transition state of the gas-phase abstraction Ir(acac)(CO)2 + CH3 → Ir(CH3C(O)CHC(CH2)O)(CO)2 + CH4, doublet path; acac: acetylacetonate | ωB97X-D3(BJ) | absolute frequency of the imaginary mode 1628 cm-1 | q_Hirshfeld (first reactant fragment) -0.03 e | Nα − Nβ on the first reactant fragment 0.45
amorphous Ga2O3, O atom (bonded to 3 Ga; 3.68 Å from the defect) at an O vacancy holding one H (charge +1; as H on metal; the missing O was bonded to 3 Ga; nearest metals Ga at 1.8 Å, Ga at 1.9 Å, Ga at 2.4 Å, Ga at 3.3 Å and Ga at 3.6 Å) | HSE06 on r2SCAN geometries (remark: such values missed their lab check; a learned potential made the glass) | ¹⁷O QCC (C_Q) 7.22 MHz
gas-phase dissociation NEt⁺ (rearranged) → H2CN⁺ (rearranged) + CH3, parent molecule: ethylnitrene | ωB97M-V//ωB97X-D3(BJ) (remark: not checked against measurements) | E_diss at 0 K 1.48 eV
amorphous In-Ga-Zn oxide (In:Ga:Zn = 3:1:2), O atom (bonded to 2 In and 2 Zn; 3.12 Å from the defect) at interstitial H (charge +1; as a hydroxyl; nearest metals In at 2.6 Å, In at 2.7 Å, In at 2.8 Å, Ga at 2.8 Å and In at 2.9 Å) | LAK on r2SCAN geometries (remark: such values missed their lab check; a learned potential made the glass) | ¹⁷O QCC (C_Q) 2.32 MHz